Simulation summary

[r²SCAN+rVV10] a free-standing (110) film of 8 cation layers cut from monoclinic (P21/c) HfO2, with 1 HCl taken up on each face per 38 Å² cell (remark: not checked against measurements): spacing between cation layers 1 and 2 (counted from the surface, mean of both faces) = 1.383 Å, spacing between cation layers 2 and 3 (counted from the surface, mean of both faces) = 2.173 Å, spacing between cation layers 3 and 4 (counted from the surface, mean of both faces) = 1.474 Å, spacing between cation layers 4 and 5 (counted from the surface, mean of both faces) = 2.129 Å
[r²SCAN+rVV10] a free-standing (001) film of 2 cation layers cut from non-polar orthorhombic (Pbcn) Hf0.5Zr0.5O2, indexed on a 5.0 × 5.7 × 5.2 Å cell, Hf and Zr in alternate planes, bare (remark: not checked against measurements; the film left that phase as it relaxed, and what it became depends on the search): spacing between cation layers 1 and 2 (counted from the surface, mean of both faces) = 2.747 Å
[r²SCAN+rVV10] free-standing GeO2(001) thin film (rutile, P42/mnm, 3 cation layers), bare, held to its symmetry (remark: not checked against measurements; keeps its phase only while its symmetry is held): spacing between cation layers 1 and 2 (counted from the surface, mean of both faces) = 1.334 Å
[r²SCAN+rVV10] a free-standing (100) film of 6 cation layers cut from antipolar orthorhombic (Pbca) ZrO2, indexed on a 10.1 × 5.3 × 5.1 Å cell, with 1 HCl taken up on each face per 27 Å² cell (remark: not checked against measurements): spacing between cation layers 1 and 2 (counted from the surface, mean of both faces) = 2.333 Å, spacing between cation layers 2 and 3 (counted from the surface, mean of both faces) = 2.713 Å, spacing between cation layers 3 and 4 (counted from the surface, mean of both faces) = 2.326 Å
[r²SCAN+rVV10] unsupported 6-cation-layer slab model of the brookite TiO2 (100) surface, indexed on a 9.2 × 5.4 × 5.1 Å cell, with 1 HCl taken up on each face per 28 Å² cell (remark: not checked against measurements): spacing between cation layers 1 and 2 (counted from the surface, mean of both faces) = 2.325 Å, spacing between cation layers 2 and 3 (counted from the surface, mean of both faces) = 2.222 Å, spacing between cation layers 3 and 4 (counted from the surface, mean of both faces) = 2.349 Å
[r²SCAN+rVV10] a free-standing (0001) film of 4 cation layers cut from hexagonal (P-3m1) La2O3, indexed on a 3.9 × 3.9 × 6.1 Å cell, 2×2 cell, with 5 H2O taken up on each face per 53 Å² cell (remark: not checked against measurements; the film left that phase as it relaxed, and what it became depends on the search; the phase may yet survive in DFT): spacing between cation layers 1 and 2 (counted from the surface, mean of both faces) = 3.413 Å, spacing between cation layers 2 and 3 (counted from the surface, mean of both faces) = 3.131 Å
[r²SCAN+rVV10] freestanding (100)-oriented film of rocksalt GaN (Fm-3m, 4 cation layers thick), bare (remark: not checked against measurements): spacing between cation layers 1 and 2 (counted from the surface, mean of both faces) = 2.053 Å, spacing between cation layers 2 and 3 (counted from the surface, mean of both faces) = 2.130 Å
[r²SCAN+rVV10] a free-standing (0001) film of 2 cation layers cut from wurtzite (P63mc) AlN, 2×2 cell, with 3 × (F⁻ added on the positive face and H⁺ added on the negative face) per 33 Å² cell (remark: not checked against measurements): spacing between cation layers 1 and 2 (counted from the polarization's positive face) = 2.488 Å